| Compound | Space group | Case | Theory | κL along the highest-κL direction (BTE, HSE06, 300 K) [W/mK] | Mean phonon thermal conductivity κph at 300 K for isotopically pure material (Boltzmann transport, HSE06) [W/mK] | 4-phonon scattering normalised by total scattering for heat-transporting modes at 300 K (phonon Boltzmann equation, HSE06 hybrid DFT) [%] | Cutoff MFP giving half of the total lattice thermal conductivity at 300 K by the BTE with the HSE06 hybrid functional [nm] | Lattice thermal conductivity along the a axis at 300 K from the Boltzmann transport equation with HSE06 [W/mK] | Lattice thermal conductivity along the b axis at 300 K from the Boltzmann transport equation with HSE06 [W/mK] |
|---|---|---|---|---|---|---|---|---|---|
| SnGe2O6 | P42/mnm | temperature: 300 | HSE | 28.59 | 25.80 | 2.3 | 66.6 | 22.75 | 22.75 |